First-principles data

Formula & Space group & System & Theory & Remark & Result \\
\hline
monoclinic CaCu4In8 & C2/m & neutral antisite calcium on the indium sublattice (10-fold site), 26-site supercell, all Δμ = 0 relative to the elemental phases & DFT-HSE06 & doubtful: it includes the strain energy of another functional's geometry & E_f -0.23 eV \\
monoclinic scandium orthoarsenate & P2_1/c & - & M06-HF & - & strong-absorption onset (α = 10 μm⁻¹) 12.83 eV; spectral reflectance at 589 nm 6.123 %; refractive index at a wavelength of 589 nm 1.658; imaginary part of the refractive index at 589 nm 0.000; refractive index at a wavelength of 193 nm 1.718; imaginary part of the refractive index at 193 nm 0.000 \\